Calculated properties

r2SCAN run on NiSi2 (Fm-3m), fluorite-type structure finished: Ni Bader charge in its NiSi_8 coordination unit = -1.01 e
PBEsol run on zinc monosulfide (P63mc), B4 structure, tensile axis ∥ [0001], uniaxial stress state (remark: not checked against measurements) finished: engineering strain corresponding to the ideal tensile strength = 14.1 %
BEEF-vdW on rev-vdW-DF2 geometries run on pristine (110) surface of rutile SnO2, ordered monolayer of the thiol C11H22S (R-SH → RS* + H*, R = undec-10-enyl, H* on a surface anion), surface density 4.66 molecules per nm², 2 in each cell (remark: not checked against measurements; sensitive to the slab's thickness) finished: reaction energy per molecule relative to the uncoated surface and gas-phase molecules (negative = favorable) = -1.50 eV
r2SCAN run on pentamolybdenum trisilicide (I4/mcm), W5Si3 structure, under uniaxial tensile stress along [110] (remark: past the first instability in r2SCAN) finished: relative change in volume ΔV/V0 under 12.5% tensile strain = 5.6 %, relative change in volume ΔV/V0 under 15% tensile strain = 6.7 %, relative change in volume ΔV/V0 under 17.5% tensile strain = 7.8 %, relative change in volume ΔV/V0 under 20% tensile strain = 9.0 %, relative change in volume ΔV/V0 under 22.5% tensile strain = 10.3 %